First-principles data

[r²SCAN+rVV10//rev-vdW-DF2] reaction between adsorbed Si₂H₆ and one chlorine adatom yielding surface-bound SiH₃SiH₂ and HCl on the Si-terminated (011) face of PtSi (axes chosen so that b < a < c) (remark: not checked against measurements): reaction energy relative to isolated adsorbed species, without coadsorbate interactions = 0.58 eV
[rev-vdW-DF2//r²SCAN+rVV10] otherwise clean AlN(10-10), reaction Cl* + H* → HCl(g) (recombinative desorption) at two bonded surface atoms (Al-Cl and N-H), 1.23 nm² cell (remark: r2SCAN+rVV10 missed its lab check on barriers; no saddle was found): forward reaction barrier, E_a,fwd = 3.25 eV
[B2GP-PLYP-D3(BJ)//ωB97X-D3(BJ)] the gas-phase dissociative electron attachment e⁻ + SnH3(SH) → SnH2(SH) + H⁻ (remark: not checked against measurements): thermochemical threshold at 0 K = 2.51 eV
[r²SCAN molecular dynamics] p(2×2)-reconstructed clean Si(100) with buckled dimers, recoil ejection of Si from the surface, kick along the outward normal to the Si atom, which has 4 Si-Si bonds to the surface and lies 1.46 Å below the highest atom, 1.18 nm² cell at 0 K (remark: this method missed its lab check on differences between elements' cohesive energies; it probably has to squeeze past another atom; from the kinematics of one elastic head-on hit from behind, so not a sputtering threshold): E_min for He ions to deliver the threshold recoil = 23.4 eV, E_min for Ne ions to deliver the threshold recoil = 10.5 eV, E_min for Ar ions to deliver the threshold recoil = 10.5 eV, E_min for Kr ions to deliver the threshold recoil = 13.6 eV, E_min for Xe ions to deliver the threshold recoil = 17.6 eV, electron energy E_e required to produce the threshold recoil in a head-on elastic collision = 117 keV
[r²SCAN] ordered Hf₀.₅Zr₀.₅O₂ [No. 7], Hᵢ-C(O) pair, polar orthorhombic phase, Hf and Zr in alternate (001) planes, charge -1, at a 4-fold site of O, C1 symmetry, local vibrational mode: the 3rd highest of 3 (remark: may lie within the host's longitudinal optical band): proportion of the vibrational mode's kinetic energy localised on the carbon of the defect = 0.44, proportion of the vibrational mode's kinetic energy localised on the hydrogen of the defect = 0.29, mode kinetic energy fraction on O at 2.64 Å from the defect's C = 0.03
[RPBE//r²SCAN+rVV10] wurtzite ZnO(0001) hydroxylated with 5.6 bridging OH per nm², after substitution of 0.9 OH per nm² by Br, reaction OH(surface) + HBr(g) → Br(surface) + H2O(g), periodic surface cell, 1.08 nm² in area (remark: not checked against measurements; a rebuilt layer, which a real surface needn't reach; the polar slab has an unscreened field): mean energy change of the reaction on going from zero to this coverage = -1.34 eV
[rev-vdW-DF2] N2 adsorbed on Al-terminated RuAl(100): adsorption zero-point energy difference, adsorbed minus free state = 0.07 eV, Bader net charge Q_ads = -2.34 e, work function change upon adsorption at one adsorbate per 1.07 nm² = 0.22 eV, highest harmonic vibrational frequency of the adsorbate = 998 cm-1
[HSE] near-interfacial V_O in an amorphous HfO₂/In₃GaZn₂O₈ bilayer, both layers amorphous, in the amorphous In₃GaZn₂O₈, 0.5 Å away from interface 2 (remark: one site in one model; shallow levels aren't counted; the defect moves or rebonds away from this site; a lower structure may be missing): charge state stable throughout the band gap of amorphous In₃GaZn₂O₈ = 2 e
[PBEsol ΔSCF on r²SCAN+rVV10 geometries] (0001) surface of β-Si₃N₄ with NH₂ and NH coverages of 6.0 and 6.0 nm⁻², F atom (no bond to the surface; accepting 3 H bonds from N) of reacted ClF3 (split into ClF2 (with no bond to the surface) and F (on N)), adsorbate coverage of 0.67 per nm² (remark: its lab check passed, but had no case like this; other products may be lower): F 1s XPS binding energy referred to the vacuum level of the surface before adsorption and calibrated to a single measured peak = 687.68 eV
[LAK + Boltzmann transport with a constant mean free path] NbNiTe₅ [No. 63], crystal structure from r²SCAN, cell edges a, b, c in order of increasing length (remark: the same calculation in r2SCAN missed its lab check; without dispersion, so weakly bound layers or chains may lie too far apart; a component's sign depends on the scattering that is assumed; so anisotropic that a polycrystal's value can lie far from the mean): initial slope dρ_H/dB of the ordinary Hall resistivity for B ∥ a at 295 K (negative if electron-like) = -37.4 ×10⁻¹⁰ m³/C, ordinary Hall coefficient R_0 at 295 K in a weak field parallel to b (negative for electron-like carriers) = 3.92 ×10⁻¹⁰ m³/C, low-field ordinary Hall coefficient R_H at 295 K for B ∥ c = 5.75 ×10⁻¹⁰ m³/C, orientation-averaged normal Hall coefficient at 295 K (low field, negative for n-type conduction) = -9.26 ×10⁻¹⁰ m³/C
[LC-ωPBE-D3(BJ)/SMD//B3LYP-D4 with no outer waters] aqueous conversion of [Co(HPO4)(H2O)5]⁺ (octahedral, singlet, ligand bound by 1 phosphoryl O, protonated at phosphoryl O) to [Co(H2PO4)(OH)(H2O)4]⁺ (octahedral, quintet, ligand bound by 1 phosphoryl O, protonated at phosphoryl O ×2), balanced by liquid water; ligand, in any protonation state: phosphate (remark: not checked against measurements): standard free energy change ΔG° at 25 °C = 9.7 kJ mol⁻¹
[r²SCAN + transition-state theory] O-site vacancy in an amorphous InGaZnO₄ model cooled at 3 K/ps, structure 4, 168 atoms per cell (remark: a learned potential made the glass; not checked against measurements): log₁₀(D / cm² s⁻¹) at 300 °C for E_F = E_CBM, including trapping at q = 0 = -19.3
[ωB97M-V with measured sublimation enthalpies and rev-vdW-DF2's formation energy of the solid] reaction 7 AlH3(N(CH3)3)(g) + TiBr4(g) → Al3Ti(s) + 4 AlH2Br(g) + 7 N(CH3)3(g) + 13/2 H2(g) (remark: this method missed its lab check): change in enthalpy on reaction, ΔH, at 298 K = 2.02 eV
[rev-vdW-DF2] dissociation of adsorbed SiCl₃ into adsorbed SiCl₂ and Cl on Rh(211) (remark: not checked against measurements): reaction energy relative to isolated adsorbed species, without coadsorbate interactions = -1.11 eV
[r²SCAN+rVV10//rev-vdW-DF2] reaction Ni(iPr-amd)2(g) + 2 SiH2I2(g) → NiSi2(s) + 2 CH3CH(CH3)NCCH2(g) + 2 CH3CN(g) + C2H2(g) + 4 H2(g) + 4 HI(g), iPr-amd: N,N'-diisopropylacetamidinate (remark: this method missed its lab check, putting depositions too far uphill): reaction energy without zero-point or thermal corrections = 10.90 eV, reaction Gibbs energy at 200 °C with all gaseous species at partial pressures of 1 bar = 2.41 eV, reaction Gibbs energy at 300 °C with all gaseous species at partial pressures of 1 bar = 0.95 eV, reaction Gibbs energy at 400 °C with all gaseous species at partial pressures of 1 bar = -0.52 eV
[HSE] beta-Ga₂O₃ [No. 12], P(Ga), ground-state structure at each charge state q (remark: not checked against measurements): relaxation volume ΔV_rel of the +2 charge state, Fermi energy at the valence band edge = -2.0 Å^3, relaxation volume at charge +2, Fermi level at the bottom of the conduction band = 12.8 Å^3, strain derivative of the defect formation energy, dE_f/dε, for biaxial tension in the (001) plane, q = +2, E_F at the VBM = 21 meV/%, rate of change of formation energy with axial tensile strain, stress applied along [100] only, charge +2, electron chemical potential at the valence band maximum = -23 meV/%
[r²SCAN ΔSCF on r²SCAN+rVV10 geometries] uncovered (110) face of molybdenum, C atom (bonded to 3 H and C) of intact adsorbed EtOH, adsorbate coverage of 0.89 per nm² (remark: not checked against measurements): core-level C 1s binding-energy shift (relative to C bonded to 3 H and C in gaseous EtOH, after adding the adsorbate-free surface's work function) = -0.45 eV, initial-state part of the C 1s shift (relative to C bonded to 3 H and C in gaseous EtOH, after adding the adsorbate-free surface's work function) = 1.56 eV, final-state (screening) part of the C 1s shift (relative to C bonded to 3 H and C in gaseous EtOH, after adding the adsorbate-free surface's work function) = -2.01 eV
[PBE0-D3(BJ)] gaseous BiMe2(OMe): dipole moment μ = 2.05 D, HOMO eigenvalue = -7.05 eV, computed E_gap (HOMO-LUMO) = 6.38 eV, vibrational zero-point energy = 295.4 kJ mol⁻¹, absolute entropy at 298 K (standard state) = 403 J/(mol K), strongest infrared absorption peak, harmonic wavenumber = 1113 cm-1
[LAK on r²SCAN geometries] amorphous In-Ga-Zn oxide (In:Ga:Zn = 1:1:4), O atom (bonded to 2 Ga and 2 Zn at 1.84 to 2.24 Å), defect-free, quenched sample 1 (remark: such values missed their lab check; a learned potential made the glass): NQCC C_Q for ¹⁷O = 3.35 MHz
[DD-PBE0 on r²SCAN geometries] interstitial Ru in amorphous Hf₂Si₂O₅N₂, charge state +1, E_F at midgap, averaged over the lowest-energy site of each cell (remark: not checked against measurements; a learned potential made the glass): solution energy (atomic Ru reference) = -3.07 eV
[CCSD(T)//ωB97X-D3(BJ)] the gas-phase dissociative electron attachment e⁻ + SH(NMe2) → SH + NMe2⁻ (remark: not checked against measurements): thermochemical threshold at 0 K = 2.01 eV
[B3LYP-D4/C-PCM with no outer waters] aqueous [In(H₂NSO₃)(H₂O)₅]²⁺ ion, octahedral, singlet, ligand bound by 1 amide N; ligand, in any protonation state: sulfamate: r(O–H) for the most positive H = 0.974 Å, E_ZPE = 438.8 kJ mol⁻¹, number of atoms coordinated to In = 6
[transition-state theory on HSE06-D3(BJ)//r²SCAN+rVV10] amorphous SiO₂ surface with an OH density of 4.1 nm⁻², reaction O-[C3H9Si]* + MoO2Br2 → O-MoOBr2(O[C3H9Si])* at a full inhibitor layer of (dimethylamino)trimethylsilane (bound by SiMe3(NMe2) + H* → SiC3H9* + C2H7N; 2.8 per nm²), 1.45 nm² supercell, gas pressure 10 Pa (remark: not checked against measurements; one patch of a glass that a learned potential made; the slab has a lower form; with estimated vibrations): log10 of the forward rate constant from the adsorbed state (s⁻¹) at 400 °C = -0.8
[harmonic transition-state theory on optB88-vdW//rev-vdW-DF2] fragmentation of adsorbed SiBr₂CH₃ into CH₃ and SiBr₂ adspecies on Si-terminated TiSi₂(111), Strukturbericht C54 (remark: the same calculation in rev-vdW-DF2 missed its lab check on barriers): log10(k_f/s⁻¹) at 200 °C = 2.6, log10(k_f/s⁻¹) at 300 °C = 4.4, log10(k_f/s⁻¹) at 400 °C = 5.6, base-10 logarithm of the per-site reverse rate constant in s⁻¹ at 300 °C and unit coverages = 7.7